## zinc-blende AlP in F-43m, +2% biaxial strain in the (001) plane, other dimensions held
PBEsol results
remark: without LO-TO splitting
top zone-centre optical mode: 416 cm^-1
lab value: unstrained AlP (zincblende, F-43m): zone-centre TO phonon 54.5 meV, or 440 cm⁻¹

## SnGeO4 in Cmmm, +1.5% biaxial strain in the (001) plane
PBEsol results
unit-cell edge length a: 6.547 angstrom
lattice constant b: 6.661 angstrom
c: 3.030 angstrom
density: 6.418 g/cm³
mean distance to the closest neighbouring atom: 1.943 angstrom
smallest first-neighbour distance of oxygen: 1.914 angstrom

## CdCoAl$_{4}$ in Pmma, #51
PBEsol results
calculated bandgap energy: 0.00 eV

## PtAg$_{3}$ in Cmmm, #65
r2SCAN results
density of states N(E) averaged over approximately E$_{F}$ ± 0.2 eV: 0.306 states/eV per atom
⟨v$_{F}$⟩: 10.51 10⁵ m/s

## Fe$_{3}$Ni$_{5}$ in Pmm2, #25
PBEsol results
magnetization M: 1.39 μ_B/atom

## LuAl$_{3}$O$_{6}$ in R3, #146
SevenNet-l3i5 (machine-learned potential) results
Voigt–Reuss–Hill shear modulus: 101.2 GPa
E$_{VRH}$: 258.1 GPa
C$_{11}$: 362.2 GPa
C$_{12}$: 157.6 GPa
C$_{13}$: 98.98 GPa
C$_{33}$: 303.7 GPa

## Al$_{2}$PAs in R3m, #160, biaxially strained by +2.25% in the (11-20) plane, cell otherwise fixed
PBEsol results
E$_{strained}$ − E$_{unstrained}$: 12.29 meV per atom
mean biaxial stress (tension positive): 3.924 GPa

## InAlSb$_{2}$ in P3m1, #156
PET-OMat-S (machine-learned potential) results
incompressibility: 43 GPa